[PBEsol on rescaled r2SCAN geometries] CdSe (F-43m), cleavage on the (110) plane, cut between atomic planes 2.17 Å apart, with Cd and Se outermost on both sides (remark: not checked against measurements): work of cleavage into two relaxed (1×1) surfaces = 0.685 J/m2, unrelaxed work of separation (both surfaces combined) = 1.222 J/m2, critical stress σc for rigid cleavage, estimated at the r²SCAN peak-stress opening = 8.60 GPa
[HSE06 on r2SCAN geometries] hexagonal AlN (P63mc), (0001) cleavage, wurtzite, cleaved between planes 1.90 Å apart, Al-terminated on one face and N-terminated on the other (remark: not checked against measurements; may be of another magnetic state; may depend on the slab's thickness): work of cleavage into two relaxed (1×1) surfaces = 7.65 J/m2
[PBEsol on rescaled r2SCAN geometries] cubic Cu (Fm-3m), decohesion at a (100) layer of rhodium atoms substituting for copper, Rh areal density 3.92 nm⁻², i.e. 1 per 4 in-plane primitive cells, uncharged cell, interlayer spacing 1.79 Å at the cut (remark: not checked against measurements): ideal work of separation to form two relaxed surfaces = 3.91 J/m2
[RPBE on rescaled r2SCAN geometries] tetragonal Pt2Si (I4/mmm), (001) cleavage, 5.58 Å × 5.58 Å simulation cell, separated along a stepped cut (remark: not checked against measurements): work of cleavage into two relaxed surfaces with the energetically most favourable structure found at the r2SCAN level = 2.37 J/m2
[r2SCAN+rVV10 on r2SCAN geometries] hexagonal Mg (P63/mmc), (01-12) cleavage, 3.17 Å × 15.06 Å simulation cell, separated along a stepped cut (remark: not checked against measurements): work of cleavage into two relaxed surfaces with the energetically most favourable structure found at the r2SCAN level = 1.748 J/m2
[RPBE on rescaled r2SCAN geometries] cubic Mo (Im-3m), decohesion at a (100) layer of zinc atoms substituting for molybdenum, Zn areal density 2.52 nm⁻², i.e. 1 per 4 in-plane primitive cells, uncharged cell, interlayer spacing 1.58 Å at the cut (remark: not checked against measurements; may be of another magnetic state): ideal work of separation to form two relaxed surfaces = 5.19 J/m2
[HSE06 on r2SCAN geometries] cubic CaO (Fm-3m), (211) cleavage, calcium and oxygen in the top layer of each fracture surface, split between planes spaced 0.98 Å apart (remark: not checked against measurements): work of cleavage into two relaxed (1×1) surfaces = 3.88 J/m2
[DFT-r2SCAN] tetragonal O2Sn (P42/mnm), (100) cleavage, rutile structure, cleaved between atomic layers 0.53 Å apart, both surfaces O-terminated (remark: not checked against measurements): work of cleavage into two relaxed (1×1) surfaces = 2.90 J/m2, unrelaxed work of separation (both surfaces combined) = 3.52 J/m2, critical cleavage stress σc for rigid separation = 27.5 GPa, critical opening δc at peak cohesive stress = 0.49 Å, unrelaxed work of separation per bond broken = 1.68 eV
[DFT-r2SCAN] cubic Ir (Fm-3m), decohesion at a (111) layer of tellurium atoms substituting for iridium, Te areal density 3.91 nm⁻², i.e. 1 per 4 in-plane primitive cells, uncharged cell, interlayer spacing 2.22 Å at the cut (remark: not checked against measurements): ideal work of separation to form two relaxed surfaces = 2.95 J/m2
[r2SCAN+rVV10 on r2SCAN geometries] hexagonal Ru (P63/mmc), decohesion at a (0001) layer of nickel atoms substituting for ruthenium, Ni areal density 3.95 nm⁻², i.e. 1 per 4 in-plane primitive cells, uncharged cell, interlayer spacing 2.13 Å at the cut (remark: not checked against measurements): ideal work of separation to form two relaxed surfaces = 6.18 J/m2
[DFT-r2SCAN] AlSb (F-43m), cleavage on the (110) plane, cut between atomic planes 2.18 Å apart, with Al and Sb outermost on both sides (remark: not checked against measurements): work of cleavage into two relaxed (1×1) surfaces = 1.304 J/m2, unrelaxed work of separation (both surfaces combined) = 2.15 J/m2, critical cleavage stress σc for rigid separation = 13.0 GPa, critical opening δc at peak cohesive stress = 0.7 Å, unrelaxed work of separation per bond broken = 1.81 eV
[PBEsol on rescaled r2SCAN geometries] tetragonal AuCu (P4/mmm), (001) cleavage, L10, fracture between atomic planes spaced 1.79 Å apart, exposing Cu on one face and Au on the other (remark: not checked against measurements): work of cleavage into two relaxed (1×1) surfaces = 3.04 J/m2, unrelaxed work of separation (both surfaces combined) = 3.08 J/m2, critical stress σc for rigid cleavage, estimated at the r²SCAN peak-stress opening = 21.0 GPa
[DFT-r2SCAN] NbP (I41md), cleavage on the (001) plane, NbAs-type structure, cut between atomic planes 1.91 Å apart, with Nb outermost on one side and P on the other (remark: not checked against measurements; r2SCAN probably overstates the clean faces' magnetism; the clean faces are a reconstruction, which may need heat to form): work of cleavage into two relaxed (1×1) surfaces = 3.31 J/m2
[DFT-r2SCAN] SiO2 (P42/mnm), cleavage on the (001) plane, rutile-type structure, with a stepped cut in a cell of 5.92 × 5.92 Å (remark: not checked against measurements; may depend on the slab's thickness): work of cleavage into two relaxed surfaces with the energetically most favourable structure found at the r2SCAN level = 4.42 J/m2
[RPBE on rescaled r2SCAN geometries] orthorhombic Ni2Si (Pnma), (001) cleavage, Co2Si-type cell with c > a > b, cleaved at a 0.63 Å layer spacing, leaving Ni atoms topmost on each face (remark: not checked against measurements): work of cleavage into two relaxed (1×1) surfaces = 3.53 J/m2, unrelaxed work of separation (both surfaces combined) = 3.75 J/m2, critical stress σc for rigid cleavage, estimated at the r²SCAN peak-stress opening = 26.3 GPa
[r2SCAN+rVV10 on r2SCAN geometries] cubic GaNi (Pm-3m), (111) cleavage, 4.07 Å × 7.05 Å simulation cell, separated along a stepped cut (remark: not checked against measurements): work of cleavage into two relaxed surfaces with the energetically most favourable structure found at the r2SCAN level = 3.51 J/m2
[r2SCAN+rVV10 on r2SCAN geometries] Rh (Fm-3m), cleavage through a sheet of Zr on Rh sites in the (111) plane, 4.0 Zr per nm² or 1 per 4 primitive cells of the plane, neutral cell, cut between atomic planes 2.19 Å apart (remark: not checked against measurements; r2SCAN probably overstates the clean faces' magnetism): ideal work of separation to form two relaxed surfaces = 5.20 J/m2
[RPBE on rescaled r2SCAN geometries] hexagonal Cd (P63/mmc), (10-10) cleavage, reconstructed surfaces, 2.96 Å × 11.61 Å periodic cell, split where the atomic layer spacing is 1.71 Å (remark: not checked against measurements; may depend on the slab's thickness): work of cleavage into two relaxed surfaces with the energetically most favourable structure found at the r2SCAN level = 0.602 J/m2
[RPBE on rescaled r2SCAN geometries] Y (P63/mmc), cleavage on the (10-10) plane, cut between atomic planes 2.13 Å apart (remark: not checked against measurements): work of cleavage into two relaxed (1×1) surfaces = 1.791 J/m2, unrelaxed work of separation (both surfaces combined) = 1.856 J/m2, critical stress σc for rigid cleavage, estimated at the r²SCAN peak-stress opening = 7.90 GPa